Simulation summary

We ran TASK on interstitial silver near the interface between amorphous HfO$_{2}$ and the underlying amorphous InGaZn$_{4}$O$_{7}$ (3.7 Å past interface 2 into the amorphous InGaZn$_{4}$O$_{7}$, for q = +5 bound to 4 O, for q = +1 bound to 3 O + 3 Zn) (remark: one site in one model; one charge is only metastable; the glass itself may hold the carrier; includes a wider rearrangement of the stack; involves a charge at which the stack's own anions bond to each other; the defect moves or rebonds away from this site; not converged with the cell's size; its depth differs with its charge) and found that its Fermi level above the amorphous InGaZn$_{4}$O$_{7}$ VBM at which charge states +5 and +4 have equal formation energy is -0.14 eV.